| crystal | case | method | remark | result |
|---|---|---|---|---|
| the reaction H2O* → OH* + H* on Ru(10-15) precovered with 0.6 cymene per nm² | 1.69 nm² cell, cymene: p-cymene | optB88-vdW//rev-vdW-DF2 | the same calculation in rev-vdW-DF2 missed its lab check on clean surfaces' barriers; the search may have missed a lower arrangement of the layer; any barrier to entering the layer is left out | apparent activation energy relative to the gas-phase reactant -0.18 eV |
| elementary step H2O2* → OOH* + H* over Mo(110) in the presence of 1.7 adsorbed PhEt molecules per nm² | 1.75 nm² cell, PhEt: ethylbenzene | optB88-vdW//rev-vdW-DF2 | the same calculation in rev-vdW-DF2 missed its lab check on clean surfaces' barriers; the search may have missed a lower arrangement of the layer; only an estimate, as no saddle converged; a reactant or product has no intact minimum | apparent activation energy relative to the gas-phase reactant -0.69 eV |
| surface step Al(Me-amd)(C2H5)2(ads) → Al(Me-amd)(C2H5)(ads) + C2H5(ads) on the Al/Ru termination of RuAl(110) | Me-amd: N,N'-dimethylacetamidinate | RPBE//rev-vdW-DF2 | - | apparent activation energy relative to the gas-phase reactant 0.54 eV |
| dissociation of adsorbed Al(CH3)3 into adsorbed Al(CH3)2 and CH3 on the Al/Ir-terminated IrAl(110) surface bearing 7.8 Cl atoms per nm² | slab cell with a surface area of 1.02 nm² | rev-vdW-DF2 | this method missed its lab check on clean surfaces' barriers; the layer rearranges into a higher form than its reference, and a lower one may exist; any barrier to entering the layer is left out; only an estimate, as no saddle converged | apparent activation energy relative to the gas-phase reactant -0.51 eV |
| reaction MoH2Cp2* → MoH2(cyclo[CCHCHCHCH])(Cp)* + H* on Si-terminated tetragonal MoSi2(112) precovered with 3.6 N(CH3)2 per nm² | slab cell with a surface area of 1.65 nm² | RPBE//rev-vdW-DF2 | - | apparent activation energy relative to the gas-phase reactant 4.01 eV |
| the reaction Rh(Me-amd)(CO)2* → Rh(Me-amd)(CO)* + CO* on Rh(111) precovered with 10.2 O per nm² | 1.57 nm² cell, Me-amd: N,N'-dimethylacetamidinate | RPBE//rev-vdW-DF2 | the top lies below the separated reactants or products | apparent activation energy relative to the gas-phase reactant 0.68 eV; transition-state destabilisation relative to the clean surface, both energies referenced to the gas (positive = less stable) 1.26 eV |
| reaction AlH3(N(CH3)3)* → AlH3* + N(CH3)3* on Al-terminated θ-CuAl2(001) precovered with 3.3 (Cp) per nm² | slab cell with a surface area of 1.83 nm² | RPBE//rev-vdW-DF2 | the barrier may be far too high, as the path may not begin at the reactant's lowest pose; the saddle has no imaginary mode on a rigid slab; the surface itself rearranges; the layer rearranges into a higher form than its reference, and a lower one may exist; the search may have missed a lower arrangement of the layer; any barrier to entering the layer is left out | apparent activation energy relative to the gas-phase reactant 1.58 eV |
| N2H4* → 2 NH2* on Cp-precovered Ir(211) (1.6 Cp/nm²) | slab cell with a surface area of 1.82 nm² | r2SCAN+rVV10//rev-vdW-DF2 | the same calculation in rev-vdW-DF2 missed its lab check on clean surfaces' barriers; any barrier to entering the layer is left out | apparent activation energy relative to the gas-phase reactant -1.61 eV |
| reaction Ni(acac)2* → Ni(CH3C(O)CHC(CH2)O)(acac)* + H* on Ni/Si-terminated NiSi(111) precovered with 3.9 CH3 per nm² | 1.54 nm² cell, acac: acetylacetonate | rev-vdW-DF2 | this method missed its lab check on clean surfaces' barriers; any barrier to entering the layer is left out | apparent activation energy relative to the gas-phase reactant -0.24 eV |
| transfer of one hydrogen atom from SiH2I2* to the surface, leaving SiHI2*, on Co/Si-terminated CoSi(100) at an initial coverage of 20.5 Co* per nm² | slab cell with a surface area of 1.17 nm² | optB88-vdW//rev-vdW-DF2 | the same calculation in rev-vdW-DF2 missed its lab check on clean surfaces' barriers; the saddle is mainly another motion than the bond's breaking; further bonds break past the saddle | apparent activation energy relative to the gas-phase reactant -1.36 eV |
| reaction NiCp(NO)* → Ni(NO)* + (Cp)* on Ni-terminated δ-Ni2Si(100) (axes b < a < c) precovered with 3.8 Cl per nm² | slab cell with a surface area of 1.05 nm² | optB88-vdW//rev-vdW-DF2 | the same calculation in rev-vdW-DF2 missed its lab check on clean surfaces' barriers; the barrier may be too high, as the path starts above the reactants' lowest state; the layer rearranges into a higher form than its reference, and a lower one may exist | apparent activation energy relative to the gas-phase reactant -1.40 eV; transition-state destabilisation relative to the clean surface, both energies referenced to the gas (positive = less stable) 0.42 eV |
| SiH2Cl2* → SiH2Cl* + Cl* on a RuSi(110) slab (CsCl type, Ru/Si-terminated) with a preadsorbed O coverage of 12.3 nm⁻² | slab cell with a surface area of 0.97 nm² | RPBE//rev-vdW-DF2 | the layer has a lower arrangement that the search missed; the surface itself rearranges; the layer rearranges into a higher form than its reference, and a lower one may exist; the search may have missed a lower arrangement of the layer; may include a further rebuilding of the surface; only an estimate, as no saddle converged | apparent activation energy relative to the gas-phase reactant 3.00 eV |
| TiBr4* dissociation into TiBr3* and Br* on Al-terminated Al3Ti(110) with 17.1 preadsorbed H atoms per nm² | slab cell with a surface area of 1.4 nm² | r2SCAN+rVV10//rev-vdW-DF2 | the same calculation in rev-vdW-DF2 missed its lab check on clean surfaces' barriers; the layer rearranges into a higher form than its reference, and a lower one may exist; the search may have missed a lower arrangement of the layer; any barrier to entering the layer is left out | apparent activation energy relative to the gas-phase reactant -0.85 eV |
| NiCl2(ads) → NiCl(ads) + Cl(ads) on NiSi2(111) (Si termination, Si precoverage 15.6 nm⁻²) | slab cell with a surface area of 1.15 nm² | RPBE//rev-vdW-DF2 | - | apparent activation energy relative to the gas-phase reactant -2.13 eV; transition-state destabilisation relative to the clean surface, both energies referenced to the gas (positive = less stable) 0.05 eV |
| Al(CH3)2Cl* dissociation into Al(CH3)2* and Cl* on Al-terminated Al3Ta(110) with 7.2 preadsorbed Br atoms per nm² | slab cell with a surface area of 1.4 nm² | RPBE//rev-vdW-DF2 | the layer has a lower arrangement that the search missed; the surface itself rearranges; counts from the reactant's rearranged layer; may include a further rebuilding of the surface; any barrier to entering the layer is left out | apparent activation energy relative to the gas-phase reactant 0.90 eV |
| SiH3N(CH3)2* → SiH2N(CH3)2* + H* elementary reaction on Si-terminated IrSi ((011) facet, axes b < a < c) with an Cl precoverage of 7.6 per nm² | slab cell with a surface area of 1.57 nm² | optB88-vdW//rev-vdW-DF2 | the same calculation in rev-vdW-DF2 missed its lab check on clean surfaces' barriers; the layer rearranges into a higher form than its reference, and a lower one may exist; any barrier to entering the layer is left out | apparent activation energy relative to the gas-phase reactant 0.01 eV |
| RhCl3* → RhCl2* + Cl* step on a RhSi(011) surface (MnP type, b < a < c) terminated by Si and precovered with 12.6 Si atoms per nm² | slab cell with a surface area of 1.58 nm² | r2SCAN+rVV10//rev-vdW-DF2 | the same calculation in rev-vdW-DF2 missed its lab check on clean surfaces' barriers; the surface itself rearranges; the layer rearranges into a higher form than its reference, and a lower one may exist; the search may have missed a lower arrangement of the layer; only an estimate, as no saddle converged | apparent activation energy relative to the gas-phase reactant -5.92 eV |
| reaction Al(CH3CH(CH2)CH3)3* → Al(CH3CH(CH2)CH3)2* + CH3CH(CH2)CH3* on Al/Sc-terminated Al3Sc(111) precovered with 2.5 CH3CH(CH2)CH3 per nm² | slab cell with a surface area of 2.03 nm² | RPBE//rev-vdW-DF2 | any barrier to entering the layer is left out | apparent activation energy relative to the gas-phase reactant 2.56 eV |
| the reaction SiH3N(CH3)2* → N(CH3)2* + SiH3* on Si-terminated CoSi2(111) precovered with 4.0 (Cp) per nm² | 1.49 nm² cell | optB88-vdW//rev-vdW-DF2 | the same calculation in rev-vdW-DF2 missed its lab check on clean surfaces' barriers; the layer has a lower arrangement that the search missed; the barrier may be too high, as the path starts above the reactants' lowest state; the barrier may be too low, as DFT didn't follow the whole path | apparent activation energy relative to the gas-phase reactant 1.87 eV |
| decomposition of WCl6* to WCl5* + Cl* over silicon-terminated tetragonal WSi2(112) with preadsorbed iodine (4.8 atoms/nm²) | slab cell with a surface area of 1.24 nm² | rev-vdW-DF2 | this method missed its lab check on clean surfaces' barriers; the saddle has no imaginary mode on a rigid slab; the layer rearranges into a higher form than its reference, and a lower one may exist | apparent activation energy relative to the gas-phase reactant -0.19 eV |
| the reaction SiH3Cl* → SiH2Cl* + H* on Si-terminated C54-TiSi2(111) precovered with 10.3 CH3 per nm² | 1.36 nm² cell | RPBE//rev-vdW-DF2 | the layer has a lower arrangement that the search missed; the surface itself rearranges; counts from the reactant's rearranged layer; the top may be too high, as its layer is in a higher form than the reactant's; may include a further rebuilding of the surface; the barrier may be too low, as DFT didn't follow the whole path | apparent activation energy relative to the gas-phase reactant 3.17 eV |